DFT results

Formula; System; Theory; Remark; Electron work function [eV]
NiPS3; sheet, +4.5% biaxial strain in its plane; DFT (LDA); doubtful; 5.4
NbS2; sheet, +3% biaxial strain in its plane; DFT-PBEsol; -; 6.2
HfSnSe₂Te₂; two-dimensional structure, -3% biaxial strain in its plane; DFT-PBE; doubtful; 5.1
TiSTe; two-dimensional structure; revPBE; -; 5.0
ZrTaS₂Te₂; two-dimensional structure; PBEsol+SOC; -; 4.8
NbWSe4; sheet; DFT-r2SCAN; -; 5.5
TiPS₃; two-dimensional structure; DFT-r2SCAN; doubtful; 4.1
HfSeTe; two-dimensional structure; DFT-PBEsol; -; 4.8
GeIn₂STe₃; two-dimensional structure; DFT (LDA); -; 5.2
WNbS₃Se; two-dimensional structure, -0.75% uniaxial strain in its plane, at right angles to a shortest lattice vector; DFT (LDA); doubtful; 6.1
platinum telluride (Pt₃Te₂); two-dimensional structure, -1% biaxial strain in its plane; DFT-PBE; -; 3.8
tantalum tungsten selenide (TaWSe₄); two-dimensional structure, +0.5% uniaxial strain in its plane, at right angles to a shortest lattice vector; PW91; -; 5.3
manganese gallium aluminum sulfide (MnGaAlS₄); two-dimensional structure; DFT-PBEsol; doubtful; 3.7
manganese chloride (MnCl₃); two-dimensional structure, on the lattice of TiCl3; DFT-PBE; -; 6.4
TaWS₂Se₂; two-dimensional structure; DFT-PBEsol; doubtful; 5.7
ordered PtS₀.₅Te₀.₅; two-dimensional structure, +1% uniaxial strain along a shortest lattice vector, other dimensions held; DFT (LDA); doubtful; 4.8
TiReS₂Se₂; two-dimensional structure; DFT-PBE; doubtful; 5.7
TaWTe4; sheet; DFT-r2SCAN; -; 5.0
TiSe2; sheet; DFT-r2SCAN; -; 5.4
PdTa₂S₄Se₂; two-dimensional structure, +2% biaxial strain in its plane; DFT-PBE; -; 5.5
SnSTe; two-dimensional structure, +0.5% biaxial strain in its plane; DFT-PBE; doubtful; 5.8
TaMoSeTe₃; two-dimensional structure, +0.5% uniaxial strain in its plane, at right angles to a shortest lattice vector; LDA+SOC; doubtful; 5.2
TaRe₂S₅Se; two-dimensional structure; DFT-PBEsol; doubtful; 4.6
ordered TiS₀.₅Se₁.₅; two-dimensional structure, +1.5% uniaxial strain in its plane, at right angles to a shortest lattice vector, other dimensions held; DFT-PBEsol; -; 5.4
tungsten sulfide (WS₂); two-dimensional structure, +1.5% uniaxial strain in its plane, at right angles to a shortest lattice vector; DFT-PBE; -; 5.6
zinc aluminum oxide (ZnAl₂O₄); two-dimensional structure; DFT-PBEsol; doubtful; 2.5
NbSn3S8; sheet, +1% biaxial strain in its plane; DFT-r2SCAN; -; 6.0
TaS2; sheet, -2% biaxial strain in its plane; DFT-PBE; -; 5.9
NbSSe; two-dimensional structure, +1.5% uniaxial strain in its plane, at right angles to a shortest lattice vector; DFT-PBEsol; doubtful; 5.7
NbSe2; sheet, -0.5% biaxial strain in its plane; DFT-PBEsol; -; 5.6
Ge₂Bi₂Te; two-dimensional structure; PW91; -; 4.1
vanadium chloride (VCl₃); two-dimensional structure, +4.5% biaxial strain in its plane; DFT-r2SCAN; -; 6.2